Relaxed structures from a DFT study of an O vacancy near the interface of amorphous ZrO2 on amorphous SiO2

They can include metastable forms and reference structures, such as a clean host or a free molecule. Learned potentials proposed many of the starting structures, and made any amorphous part.

A periodic cell (O299Si70Zr80, charge +1, net moment 1 μB), relaxed in HSE06:
449
Lattice="11 11 0 -11 11 0 0 0 24.5741" pbc="T T T"
Zr -2.967 7.357 0.148
O -3.969 14.697 0.091
O 7.034 14.673 0.116
Zr -2.954 18.37 0.137
Si -2.989 13.4 0.212
Si 8.005 13.37 0.223
Zr -7.697 10.767 0.279
Zr 3.267 10.784 0.276
O 0.745 8.705 0.488
O 0.768 19.723 0.512
O 1.201 3.284 0.585
O 1.205 14.303 0.584
Zr -6.669 7.585 0.938
Zr 4.326 7.604 0.932
O 7.058 12.247 0.977
O -3.935 12.276 0.965
O -1.69 2.808 1.121
O -1.688 13.838 1.112
Zr -0.401 4.655 1.181
O -4.766 8.018 1.239
Zr -0.386 15.688 1.19
O 6.234 8.022 1.259
Zr -0.221 10.334 1.278
O -9.396 11.297 1.319
O 1.57 11.296 1.314
Zr -0.193 21.35 1.31
O -1.969 8.739 1.405
O -1.977 19.731 1.436
O -2.274 5.844 1.543
Zr -3.72 10.111 1.502
Zr 7.256 10.089 1.523
O -2.279 16.858 1.511
O -7.007 11.892 1.923
O 3.95 11.891 1.925
O -7.588 9.281 1.956
O 3.345 9.256 1.963
O 9.066 11.139 2.035
O -1.931 11.156 2.027
Zr -8.733 13.142 2.093
Zr 2.223 13.157 2.127
O 0.622 5.905 2.334
O 0.637 16.944 2.347
O 3.455 6.691 2.522
O 3.462 17.707 2.541
O -6.804 14.378 2.559
O 4.2 14.373 2.561
Zr -5.307 12.98 2.759
Zr 5.663 12.958 2.767
O 0.213 9.134 2.969
O -5.124 10.822 2.979
O 5.807 10.783 2.97
O 0.224 12.625 3.032
O -3.597 14.045 3.044
O 7.39 14.012 3.039
O 0.229 20.152 3
O 0.205 1.543 3.057
Zr -1.72 12.93 3.15
Zr -1.748 1.88 3.152
Zr -3.099 16.029 3.234
O -1.17 4.112 3.32
Zr -3.107 4.983 3.258
Zr 1.688 7.7 3.265
O -3.459 9.119 3.306
O -1.164 15.182 3.272
Zr 1.696 18.702 3.305
O 1.636 3.564 3.447
Zr -1.644 8.295 3.437
O 7.545 9.158 3.36
O 1.675 14.609 3.465
Zr -1.642 19.323 3.466
Zr -7.236 10.486 3.563
Zr 3.688 10.482 3.561
Zr 3.987 5.069 3.747
O -5.033 5.458 3.732
Zr 3.955 16.049 3.748
O -5.028 16.492 3.712
O -8.442 12.024 3.994
O 2.553 12.06 3.998
Zr 0.375 5.091 4.366
O -2.633 6.657 4.376
O -2.781 11.61 4.414
O 8.15 11.61 4.402
Zr 0.391 16.075 4.391
O -2.638 17.698 4.352
O -0.052 7.176 4.473
O -0.041 18.193 4.507
O -8.259 8.839 4.585
O 2.712 8.793 4.571
O 2.212 6.015 4.669
O -5.661 12.722 4.691
O 5.35 12.686 4.698
O 2.213 17.046 4.684
Zr -4.245 10.073 4.905
Zr 6.646 10.11 4.897
Zr 1.136 2.108 4.977
Zr 1.129 13.058 5.062
O -0.954 2.184 5.342
O -1.774 9.104 5.34
O -6.241 10.164 5.264
O 4.662 10.178 5.275
O -1.007 13.383 5.264
O 3.792 3.837 5.392
O 3.864 14.889 5.423
O -1.67 20.166 5.374
O -3.321 4.41 5.53
O 6.142 8.183 5.52
O -3.344 15.466 5.529
O -4.794 8.152 5.551
O 4.498 6.25 5.681
O 0.28 11.216 5.707
O 4.495 17.294 5.687
Zr -4.448 6.19 5.785
Zr -4.433 17.235 5.79
O 1.208 3.913 5.876
O 1.249 14.937 5.886
O -0.821 5.351 6.072
O -0.814 16.391 6.093
Zr -6.806 8.379 6.249
Zr 4.127 8.368 6.236
Zr -1.791 11.438 6.16
Zr 9.102 11.38 6.172
Zr -1.186 7.347 6.293
Zr -1.084 18.404 6.341
Zr -6.57 13.164 6.415
Zr 4.432 13.188 6.425
Zr -1.875 3.637 6.664
Zr 2.744 5.163 6.672
O -8.784 12.433 6.691
O 2.412 12.654 6.723
Zr -1.899 14.698 6.654
Zr 2.768 16.194 6.706
O -3.68 10.704 6.763
O 7.3 10.651 6.775
Zr -9.92 10.381 7.125
O -2.899 17.85 7.142
O -2.931 6.774 7.159
O 0.45 8.087 7.215
Zr 0.874 10.132 7.234
O 8.302 12.884 7.24
O 0.526 19.288 7.203
O -2.619 12.908 7.257
O -8.124 9.685 7.422
O 2.798 9.688 7.435
O 3.156 7.011 7.549
O 4.875 11.543 7.635
O -6.133 11.56 7.632
O -5.118 13.878 7.632
O 3.232 18.029 7.618
O 10.078 10.536 7.74
O 5.865 13.881 7.699
O -1.136 10.378 7.825
O 3.382 3.605 7.981
O 5.084 8.732 7.99
O -5.866 8.762 8.007
O 1.25 5.516 8.113
O 3.395 14.718 8.06
O 1.212 16.645 8.052
O 0.063 3.015 8.181
O -5.152 5.757 8.204
O 0.089 14.092 8.152
O -5.133 16.77 8.159
Zr -4.224 12 8.323
Zr 6.729 12.008 8.371
O -2.134 4.271 8.551
O -2.139 15.295 8.581
Zr 1.858 2.253 8.696
Zr 1.853 13.25 8.659
O -9.853 11.345 8.841
O 0.986 11.415 8.776
Zr 1.65 18.535 8.847
Zr 1.656 7.43 8.887
Zr -3.176 17.073 9.046
Zr -3.193 6.035 9.075
Zr 3.999 10.341 9.076
Zr -6.963 10.367 9.108
Zr -5.853 14.995 9.338
Zr -0.146 4.646 9.376
O -1.189 6.502 9.404
Zr -6.096 7.372 9.429
Zr 4.906 7.361 9.44
Zr 5.128 15 9.373
Zr -0.117 15.69 9.359
O -1.173 17.561 9.35
O 0.426 8.931 9.737
O 6.053 10.443 9.718
O -4.915 10.473 9.717
O -2.555 12.116 9.728
O 8.443 12.075 9.726
O -7.561 12.342 9.666
O 3.387 12.296 9.655
O -7.806 8.528 9.768
O 3.186 8.48 9.762
Zr 10.21 10.741 9.801
Zr -0.849 10.788 9.82
O 0.419 19.95 9.837
O -4.062 7.601 9.921
O 6.929 7.613 9.908
O 3.819 5.754 10.014
O -4.971 13.235 10.122
O 3.854 16.775 10.086
O 6.008 13.196 10.154
O -4.074 4.588 10.286
O -4.101 15.631 10.263
O 1.425 3.551 10.433
O 1.419 14.586 10.443
O 1.101 6.266 10.606
O 1.107 17.286 10.557
Zr -2.967 13.914 10.669
Zr 8.012 13.852 10.701
O -1.922 9.283 10.777
O 9.071 9.279 10.753
O -1.147 3.715 11.013
O -1.134 14.771 11.009
O -0.099 0.969 11.117
Zr -0.576 7.672 11.06
Zr -3.934 9.367 11.118
Zr 7.066 9.366 11.113
Zr -0.57 18.64 11.071
O -0.127 12.001 11.15
O 4.016 14.633 11.162
O -6.957 14.656 11.156
O 5.109 8.325 11.424
O -5.879 8.35 11.418
O -7.107 10.6 11.427
O 3.858 10.567 11.429
Zr 2.636 5.078 11.592
Zr -6.777 12.688 11.581
Zr 4.18 12.658 11.575
Zr 2.634 16.102 11.576
O -2.081 17.627 12.003
Zr 0.263 2.632 12.053
O -2.035 6.654 12.063
Zr 0.255 13.662 12.073
O -3.626 10.873 12.309
O 7.354 10.87 12.312
Si -6.812 9.309 12.352
Si 4.182 9.288 12.36
O -8.611 12.907 12.517
O 2.368 12.91 12.532
O -3.024 13.395 12.538
O 7.925 13.383 12.573
O 0.39 7.847 12.739
O 0.411 18.669 12.754
O -5.465 12.608 13.028
O 5.48 12.575 13.032
O -3.74 8.212 13.146
O 7.26 8.197 13.122
O 1.016 4.343 13.155
O 3.491 5.89 13.184
O -8.07 8.695 13.156
O 2.952 8.671 13.208
Si -3.91 12.191 13.187
Si 7.034 12.17 13.201
O 0.961 15.351 13.227
O 3.491 16.917 13.169
Si -2.63 18.019 13.446
Si -2.601 7.071 13.492
O -5.784 9.749 13.561
O 5.222 9.733 13.558
O 0.298 1.858 13.892
O 0.293 12.853 13.916
Si -9.162 12.418 13.994
Si 1.83 12.411 14.013
O -9.024 10.849 14.124
O 1.997 10.841 14.141
Si 0.074 7.609 14.294
Si -4.829 8.687 14.308
Si 6.172 8.657 14.289
O -3.321 16.826 14.278
Si 0.06 18.538 14.313
O -1.356 4.175 14.435
O -3.274 5.886 14.35
O -1.547 18.749 14.41
O -1.527 7.819 14.453
Si -8.709 9.343 14.513
Si 4.325 17.066 14.54
Si 0.237 4.578 14.602
Si 4.327 6.04 14.557
O -5.643 7.335 14.593
O 5.369 7.298 14.554
Si 2.325 9.345 14.558
O -1.386 15.173 14.588
O -3.492 11.916 14.722
O 7.442 11.897 14.736
Si 0.217 15.558 14.691
O -5.969 15.596 14.803
O 5.08 15.644 14.756
O 0.432 6.153 14.85
O 0.411 17.13 14.985
O 0.979 8.659 15.104
O 2.757 13.124 15.103
O -8.255 13.153 15.082
O 0.938 19.664 15.05
Si -2.59 4.777 15.32
O 7.049 9.363 15.446
Si -2.667 15.809 15.367
O -3.941 9.404 15.453
O -7.645 9.302 15.721
O 3.38 9.319 15.78
O -3.776 3.824 15.903
Si 7.611 10.837 15.922
Si -3.291 10.856 15.906
O -3.825 14.817 15.949
O 3.468 17.299 15.914
O 0.682 3.874 15.984
O 3.524 6.335 15.952
O 0.687 14.833 16.055
Si 5.61 14.938 16.117
Si -5.443 14.883 16.167
O -1.745 10.893 16.416
O 4.954 13.485 16.402
O 9.132 10.903 16.489
O -6.109 13.427 16.458
O -1.864 5.437 16.6
Si -7.664 12.986 16.576
Si 3.424 13.001 16.566
O -2.086 16.644 16.621
O 0.226 1.455 17.03
O -7.986 11.5 17.087
O 3.228 11.521 17.143
O 0.36 12.382 17.075
Si -7.648 9.94 17.203
O 6.696 11.246 17.182
O -4.099 11.289 17.227
Si 0.839 2.954 17.297
Si 3.366 9.937 17.271
Si 0.928 13.902 17.345
Si 4.287 6.229 17.389
O -5.982 15.774 17.424
O 5.077 15.845 17.369
Si 4.175 17.202 17.376
O 2.438 2.909 17.561
O 5.535 7.243 17.579
Si -0.958 11.614 17.645
O 2.533 13.91 17.568
O -5.763 7.382 17.685
Si 9.95 11.671 17.664
O -6.202 9.906 17.823
O 4.748 9.693 18.013
Si -2.119 5.717 18.161
O -8.591 9.058 18.166
O 2.316 9.146 18.21
Si -2.057 16.739 18.223
O -3.453 6.542 18.322
Si -4.806 10.395 18.35
Si 6.149 10.34 18.381
O -1.805 12.757 18.449
O 3.23 6.615 18.545
O 9.09 12.813 18.456
O 3.055 17.442 18.521
O 0.098 3.484 18.646
O -0.892 6.567 18.739
O -4 9.04 18.726
O 7.076 9.054 18.708
O 0.217 14.397 18.718
O -0.722 17.498 18.706
Si -4.587 7.533 18.781
Si 6.5 7.543 18.841
O -0.626 10.514 18.788
O 10.355 10.605 18.813
O -3.272 17.56 18.809
O -2.23 15.28 18.868
O -2.344 4.346 18.973
Si 2.616 18.851 19.232
Si -1.363 3.114 19.266
Si 2.585 7.931 19.261
Si -1.278 14.061 19.262
O -4.998 11.279 19.666
O 5.998 11.25 19.684
O 1.202 7.499 19.889
O 1.24 18.608 19.973
Si -0.344 7.207 20.1
Si -0.299 18.219 20.082
O -5.053 7.127 20.284
O 5.799 7.262 20.268
Si -1.096 10.194 20.306
Si 9.893 10.198 20.314
O -7.323 8.333 20.374
O -1.106 19.59 20.407
O 3.52 8.439 20.501
O -1.085 8.595 20.491
O -2.574 10.746 20.634
O 8.418 10.739 20.681
O -1.365 2.878 20.884
Si -3.98 11.49 20.881
Si 7.007 11.479 20.904
O -1.347 13.876 20.883
O -3.799 13.072 21.043
O 7.186 13.063 21.054
O -0.538 6.15 21.321
Si -6.254 7.532 21.292
Si 4.642 7.609 21.328
O -0.079 10.935 21.336
O -0.519 17.18 21.315
O -0.081 21.894 21.366
Si -2.662 2.842 21.863
O 3.914 6.286 21.912
Si -2.65 13.856 21.851
O 3.969 17.251 21.904
O -3.221 4.306 22.241
O -4.686 10.923 22.206
O 6.286 10.931 22.233
O -3.213 15.322 22.216
O -5.611 8.467 22.474
O 5.346 8.486 22.521
O 1.022 1.874 22.808
O 1.032 7.52 22.784
Si -10.556 11.343 22.816
Si 0.427 11.353 22.801
O 0.995 12.886 22.814
O 1.048 18.526 22.805
Si -0.334 6.592 22.866
O -5.81 15.24 22.894
O 5.185 15.2 22.93
Si -0.328 17.612 22.864
O 2.593 4.119 23.007
O 2.587 15.116 22.995
Si 3.866 5.158 23.085
O 1.712 10.296 23.141
Si 3.871 16.137 23.089
Si -4.887 9.715 23.22
O -9.264 10.294 23.154
Si 6.088 9.728 23.254
O -2.443 13.081 23.278
O 8.549 13.059 23.286
Si -4.326 4.601 23.394
O -1.584 7.452 23.36
Si -4.319 15.627 23.367
O -1.569 18.491 23.351
Si 1.971 2.815 23.745
Si 1.582 8.693 23.712
Si 1.96 13.818 23.743
Si 1.599 19.695 23.732
O -4.233 6.131 23.817
O -4.218 17.157 23.792
O -0.213 5.373 23.94
O -0.219 16.396 23.938
O -3.517 9.341 24.005
O 7.469 9.355 24.021
O -0.58 11.041 23.996
O 10.449 11.054 24.026
O -7.825 8.637 24.106
O 3.154 8.642 24.099
O 3.079 12.809 24.349
O -7.91 12.823 24.381
O 3.916 5.945 24.492
O -5.751 10.274 24.494
O 5.227 10.265 24.539
O 3.903 16.933 24.491

A periodic cell (O299Si70Zr80), relaxed in HSE06:
449
Lattice="11 11 0 -11 11 0 0 0 24.5741" pbc="T T T"
Zr -2.967 7.386 0.143
O -3.946 14.699 0.11
O 7.038 14.683 0.091
Zr -2.96 18.372 0.124
Si -2.987 13.382 0.214
Si 8.03 13.394 0.215
Zr -7.76 10.778 0.333
Zr 3.316 10.793 0.275
O 0.774 8.757 0.545
O 0.758 19.667 0.451
O 1.178 3.308 0.588
O 1.221 14.295 0.58
Zr -6.681 7.604 0.942
O -3.945 12.258 0.95
Zr 4.331 7.604 0.963
O 7.098 12.262 0.97
O -1.676 2.842 1.117
O -1.678 13.816 1.1
Zr -0.389 4.702 1.181
O -4.777 8.023 1.244
O 6.245 8.037 1.248
Zr -0.381 15.674 1.181
Zr -0.219 21.276 1.221
O -9.489 11.318 1.34
O 1.629 11.304 1.322
O -1.975 8.746 1.419
Zr -0.187 10.4 1.355
O -1.972 19.746 1.413
O -2.297 5.878 1.539
Zr -3.724 10.107 1.521
Zr 7.29 10.118 1.517
O -2.272 16.846 1.455
O 3.993 11.92 1.922
O -7.65 9.274 1.975
O 3.429 9.299 1.953
O -1.953 11.159 2.041
O 9.144 11.18 2.038
O -7.064 11.871 1.968
Zr 2.244 13.156 2.124
Zr -8.739 13.213 2.161
O 0.59 5.99 2.322
O 0.634 16.926 2.341
O 3.422 6.72 2.539
O -6.739 14.329 2.495
O 3.457 17.706 2.537
O 4.197 14.395 2.574
Zr -5.301 12.935 2.764
Zr 5.685 12.987 2.771
O 0.205 9.16 3.017
O -5.155 10.789 2.974
O 5.859 10.828 2.969
O 0.21 12.539 2.991
O -3.597 14.007 3.018
O 7.426 14.03 3.046
O 0.227 20.115 2.956
Zr -3.148 15.997 3.148
O 0.293 1.811 3.153
Zr -1.71 1.933 3.159
Zr -1.72 12.924 3.157
O -1.184 15.173 3.243
O 1.921 3.884 3.279
O -1.154 4.175 3.285
Zr -3.099 5.018 3.253
Zr 1.672 7.715 3.308
O -3.457 9.121 3.335
O 7.573 9.186 3.334
Zr 1.688 18.683 3.302
Zr -1.645 8.29 3.447
O 1.606 14.562 3.463
Zr -1.635 19.311 3.46
Zr -7.29 10.488 3.596
Zr 3.734 10.505 3.566
O -5.068 16.46 3.626
Zr 3.854 4.985 3.672
O -5.028 5.486 3.726
Zr 3.977 16.074 3.758
O -8.469 12.05 4.042
O 2.571 12.072 3.993
O -2.688 17.671 4.266
Zr 0.423 5.06 4.354
O -2.636 6.664 4.394
O -2.797 11.605 4.422
O 8.221 11.617 4.408
Zr 0.366 16.053 4.385
O -0.057 7.158 4.486
O -0.066 18.169 4.504
O -8.28 8.815 4.592
O 2.737 8.841 4.567
O 2.199 6.069 4.726
O -5.666 12.691 4.699
O 5.37 12.72 4.695
O 2.199 17.023 4.673
Zr -4.275 10.081 4.915
Zr 6.708 10.138 4.905
Zr 1.135 13.049 5.059
Zr 1.072 1.933 5.163
O -1.008 13.383 5.239
O -1.022 2.286 5.321
O -6.27 10.158 5.271
O 4.713 10.205 5.273
O 3.894 3.904 5.411
O -1.744 9.088 5.359
O 3.853 14.885 5.415
O -1.706 20.11 5.367
O -3.352 4.428 5.53
O 6.181 8.216 5.498
O -3.387 15.438 5.461
O -4.812 8.16 5.561
Zr -4.455 17.248 5.629
O 4.511 6.323 5.672
O 0.284 11.213 5.696
O 4.483 17.291 5.683
O 1.277 3.852 5.799
Zr -4.454 6.208 5.799
O 1.242 14.929 5.887
O -0.787 5.324 6.078
O -0.845 16.361 6.073
Zr 4.165 8.393 6.235
Zr -1.787 11.411 6.154
Zr 9.18 11.444 6.184
Zr -1.159 7.328 6.303
Zr -6.842 8.382 6.255
Zr -1.128 18.378 6.341
Zr -6.555 13.19 6.432
Zr 4.444 13.198 6.43
Zr -1.968 14.692 6.607
Zr -1.914 3.676 6.667
Zr 2.782 5.188 6.67
O 2.416 12.647 6.713
Zr 2.752 16.183 6.696
O -3.67 10.676 6.769
O 7.317 10.685 6.776
O -8.615 12.507 6.762
O -2.952 17.777 7.096
O -2.916 6.755 7.162
O 0.476 8.091 7.221
Zr 0.901 10.134 7.217
Zr -10.036 10.292 7.187
O -2.612 12.882 7.244
O 0.493 19.207 7.214
O 8.347 12.897 7.282
O -8.147 9.703 7.41
O 2.823 9.701 7.419
O 3.192 7.02 7.576
O -6.099 11.556 7.629
O 4.883 11.555 7.637
O 3.205 18.022 7.607
O -5.089 13.876 7.678
O 5.886 13.884 7.696
O -1.112 10.369 7.824
O 9.966 10.425 7.795
O 3.413 3.652 8.01
O 5.105 8.742 7.998
O -5.883 8.752 8.005
O 3.407 14.707 8.046
O 1.266 5.522 8.095
O 1.209 16.609 8.068
O 0.092 3.047 8.151
O -5.149 5.762 8.2
O 0.086 14.054 8.16
Zr -4.214 11.985 8.326
O -5.199 16.749 8.258
Zr 6.753 11.991 8.355
O -2.152 15.285 8.538
O -2.139 4.264 8.59
Zr 1.873 2.251 8.683
Zr 1.857 13.243 8.652
O -9.949 11.388 8.825
O 1.014 11.391 8.776
Zr 1.669 7.423 8.891
Zr 1.643 18.503 8.869
Zr -3.212 17.043 9.017
Zr -3.189 6.039 9.087
Zr 4.006 10.35 9.074
Zr -6.972 10.357 9.071
Zr -0.144 15.665 9.335
Zr -0.133 4.643 9.372
O -1.177 6.511 9.376
Zr -6.104 7.367 9.436
Zr 4.901 7.361 9.44
Zr -5.862 14.995 9.361
Zr 5.129 14.998 9.369
O -1.209 17.537 9.355
O 6.065 10.446 9.72
O -4.918 10.457 9.715
O -2.553 12.092 9.736
O 8.439 12.081 9.748
O -7.579 12.314 9.661
O 3.397 12.305 9.656
O -7.813 8.521 9.764
O 3.184 8.503 9.761
O 0.428 8.916 9.763
Zr 10.172 10.745 9.823
Zr -0.834 10.76 9.815
O 0.408 19.94 9.815
O -4.068 7.607 9.915
O 6.933 7.598 9.915
O 3.781 5.785 10.067
O 3.836 16.775 10.077
O -4.989 13.21 10.162
O 6.005 13.207 10.164
O -4.087 4.603 10.295
O -4.077 15.602 10.28
O 1.417 14.579 10.426
O 1.423 3.548 10.451
O 1.084 6.244 10.591
O 1.087 17.282 10.575
Zr -2.987 13.881 10.691
Zr 8.02 13.871 10.693
O -1.919 9.271 10.786
O 9.058 9.267 10.772
O -1.133 3.716 11.02
O -1.148 14.744 10.992
Zr -0.58 7.645 11.053
Zr -3.936 9.364 11.108
Zr 7.055 9.358 11.115
O -0.111 11.976 11.144
Zr -0.59 18.639 11.062
O -0.126 0.956 11.168
O -6.97 14.649 11.167
O 4.016 14.64 11.164
O -5.885 8.339 11.423
O 5.111 8.327 11.436
O -7.115 10.589 11.44
O 3.88 10.581 11.427
Zr 2.626 5.08 11.595
Zr -6.774 12.672 11.571
Zr 4.209 12.668 11.569
Zr 2.62 16.086 11.585
O -2.071 6.613 12.007
Zr 0.258 13.652 12.032
Zr 0.27 2.621 12.072
O -2.053 17.638 12.075
O -3.64 10.864 12.316
O 7.348 10.861 12.323
Si -6.811 9.3 12.361
Si 4.18 9.298 12.356
O -8.606 12.908 12.533
O 2.377 12.902 12.511
O -3.05 13.384 12.564
O 7.944 13.382 12.565
O 0.396 7.707 12.742
O 0.392 18.802 12.741
O -5.491 12.588 13.046
O 5.498 12.587 13.043
O -3.741 8.185 13.121
O 0.964 4.334 13.217
O 3.483 5.912 13.182
O 7.251 8.208 13.158
O -8.047 8.678 13.196
O 2.918 8.695 13.166
Si -3.937 12.174 13.197
Si 7.052 12.175 13.199
O 1.003 15.362 13.156
O 3.483 16.886 13.192
Si -2.627 7.011 13.444
Si -2.61 18.068 13.501
O -5.776 9.729 13.57
O 5.201 9.739 13.572
O 0.319 1.84 13.924
O 0.29 12.889 13.89
Si -9.14 12.413 14.013
Si 1.82 12.424 13.986
O 1.939 10.852 14.13
O -8.968 10.847 14.161
O -3.314 5.817 14.28
Si 0.056 7.544 14.3
Si -4.823 8.649 14.289
Si 6.161 8.682 14.315
Si 0.071 18.598 14.296
O -1.55 7.743 14.413
O -1.367 15.181 14.442
O -3.287 16.891 14.368
Si 2.277 9.351 14.517
O -1.53 18.819 14.454
O -1.38 4.16 14.592
Si 4.315 6.063 14.553
O -5.628 7.292 14.559
O 5.348 7.331 14.61
Si -8.669 9.339 14.553
Si 0.23 15.578 14.603
Si 4.327 17.034 14.555
Si 0.221 4.552 14.678
O -3.523 11.895 14.733
O 7.474 11.908 14.736
O -5.931 15.641 14.773
O 5.04 15.593 14.804
O 0.422 17.15 14.879
O 0.413 6.127 14.951
O 0.933 8.655 15.059
O -8.222 13.139 15.104
O 2.741 13.142 15.08
O 0.976 19.663 15.089
Si -2.597 15.78 15.328
Si -2.66 4.801 15.368
O -3.94 9.358 15.442
O 7.049 9.396 15.466
O 3.344 9.316 15.724
O -7.618 9.294 15.78
O 3.457 6.296 15.927
Si -3.375 10.831 15.917
Si 7.7 10.848 15.912
O -3.781 14.828 15.918
O 0.702 3.843 16.049
O 7.182 14.81 15.954
O 0.676 14.869 15.984
O 3.528 17.325 15.955
Si -5.394 14.938 16.133
Si 5.563 14.879 16.166
O 9.253 10.898 16.404
O -6.04 13.482 16.426
O -1.859 10.889 16.502
O 4.891 13.425 16.455
O -2.074 5.636 16.622
Si -7.571 12.997 16.57
Si 3.335 12.986 16.57
O -1.87 16.441 16.607
O 0.232 12.451 17.034
O 0.356 1.389 17.064
O -7.776 11.51 17.129
O 3.016 11.506 17.102
Si 3.351 9.945 17.207
O -4.299 11.245 17.17
O 6.913 11.277 17.248
Si 0.931 2.905 17.337
Si -7.631 9.927 17.264
Si 0.84 13.954 17.296
Si 4.161 6.199 17.389
O -5.933 15.845 17.384
O 5.031 15.771 17.426
Si 4.296 17.224 17.387
O 2.533 2.9 17.573
O -5.459 7.243 17.574
Si 10.039 11.62 17.634
O 2.441 13.914 17.556
O 5.217 7.382 17.705
Si -1.044 11.67 17.669
O 4.8 9.908 17.823
O -6.247 9.694 18.007
Si -2.051 5.742 18.224
O -8.679 9.14 18.208
O 2.414 9.06 18.174
Si -2.132 16.72 18.165
O -3.478 17.526 18.323
Si -4.847 10.343 18.372
Si 6.195 10.386 18.363
O -1.909 12.817 18.449
O 9.198 12.763 18.444
O 3.038 6.439 18.533
O 3.241 17.608 18.546
O 0.101 14.485 18.645
O 0.219 3.403 18.71
O -0.718 6.505 18.709
O 6.991 9.027 18.747
O -3.92 9.058 18.702
O -0.915 17.586 18.737
O -3.267 6.566 18.803
Si -4.497 7.547 18.837
Si 6.399 7.522 18.798
O 10.373 10.517 18.773
O -0.634 10.618 18.83
O -2.225 4.286 18.877
O -2.342 15.347 18.977
Si 2.615 7.855 19.242
Si -1.273 3.065 19.261
Si -1.361 14.115 19.263
Si 2.589 18.923 19.258
O -5.002 11.257 19.672
O 6.007 11.274 19.678
O 1.201 18.483 19.867
O 1.236 7.626 19.983
Si -0.302 7.232 20.086
Si -0.345 18.212 20.096
O 5.939 7.113 20.301
O -5.2 7.268 20.262
Si -1.109 10.208 20.326
Si 9.92 10.205 20.298
O 3.68 8.332 20.381
O -1.114 8.599 20.406
O -7.484 8.433 20.501
O -1.068 19.608 20.491
O 8.442 10.754 20.635
O -2.588 10.748 20.676
O -1.335 2.877 20.881
Si -3.999 11.489 20.897
Si 7.033 11.494 20.885
O -1.363 13.877 20.879
O -3.816 13.074 21.037
O 7.216 13.075 21.04
O -0.518 6.196 21.32
Si 4.743 7.535 21.311
Si -6.353 7.613 21.328
O -0.544 17.154 21.312
O -0.047 21.951 21.307
O -0.095 10.896 21.392
Si -2.636 2.857 21.854
O 3.961 6.262 21.93
Si -2.665 13.849 21.853
O 3.93 17.287 21.916
O -3.203 4.32 22.219
O -4.722 10.947 22.223
O 6.329 10.935 22.213
O -3.221 15.315 22.225
O -5.653 8.5 22.509
O 5.396 8.485 22.474
O 1.053 18.524 22.738
O 1.02 1.878 22.821
O 1.032 7.55 22.831
Si -10.554 11.349 22.785
Si 0.439 11.354 22.838
O 1.011 12.887 22.809
Si -0.342 6.637 22.869
O -5.809 15.21 22.934
O 5.198 15.237 22.896
Si -0.316 17.597 22.856
O 2.595 4.116 23.025
O 2.601 15.124 22.997
Si 3.875 5.143 23.115
O -9.273 10.292 23.135
Si 3.876 16.158 23.088
Si 6.122 9.728 23.228
O 1.734 10.307 23.166
O -1.59 7.51 23.343
Si -4.932 9.751 23.253
O -2.459 13.064 23.271
O 8.576 13.081 23.278
Si -4.311 4.621 23.372
Si -4.318 15.618 23.386
O -1.557 18.469 23.354
Si 1.979 13.819 23.74
Si 1.606 19.682 23.682
Si 1.959 2.819 23.772
O -4.209 6.149 23.795
Si 1.595 8.714 23.761
O -4.229 17.155 23.785
O -0.242 5.411 23.933
O -0.178 16.386 23.926
O -3.552 9.373 24.021
O 7.497 9.358 24.005
O 10.415 11.013 23.951
O -7.834 8.635 24.101
O 3.177 8.642 24.113
O -0.548 11.074 24.055
O 3.107 12.817 24.336
O -7.932 12.825 24.418
O 3.92 5.939 24.515
O -5.806 10.296 24.519
O 5.262 10.285 24.501
O 3.923 16.94 24.497
